Simulation summary

formula & space group & functional & result \\
\hline
Ba2HgO3 & R-3m & DFT-r2SCAN & mean Bader effective charge Q_B of Ba 1.54 e; mean Bader effective charge Q_B of Hg 0.77 e; mean Bader effective charge Q_B of O -1.28 e \\
NiSe2Br & C2/m & r2SCAN+rVV10 & mean Bader effective charge Q_B of Ni 0.55 e; mean Bader effective charge Q_B of Se -0.10 e; mean Bader effective charge Q_B of Br -0.34 e \\
Na3Mn2TaSe6 & C2/m & DFT-r2SCAN & mean Bader effective charge Q_B of Na 0.86 e; mean Bader effective charge Q_B of Mn 1.20 e; mean Bader effective charge Q_B of Ta 2.05 e; mean Bader effective charge Q_B of Se -1.17 e \\
Ba₂MgReN₄ & P2₁/m & DFT-r2SCAN & mean Bader effective charge Q_B of Ba 1.33 e; mean Bader effective charge Q_B of Mg 1.67 e; mean Bader effective charge Q_B of Re 2.05 e; mean Bader effective charge Q_B of N -1.60 e \\
Fe₃Si (triiron silicide) & Pm3̄n & DFT-r2SCAN & mean Bader effective charge Q_B of Fe 0.14 e; mean Bader effective charge Q_B of Si -0.42 e \\
CoRh₃ & P6₃/mmc & DFT-r2SCAN & mean Bader effective charge Q_B of Co 0.48 e; mean Bader effective charge Q_B of Rh -0.16 e \\
FeCo2Pt3 & Cmmm & DFT-r2SCAN & mean Bader effective charge Q_B of Fe 0.87 e; mean Bader effective charge Q_B of Co 0.55 e; mean Bader effective charge Q_B of Pt -0.66 e \\
Bi₃TeBr₇ & P3m1 & r2SCAN+rVV10 & mean Bader effective charge Q_B of Bi 1.34 e; mean Bader effective charge Q_B of Te -0.38 e; mean Bader effective charge Q_B of Br -0.52 e \\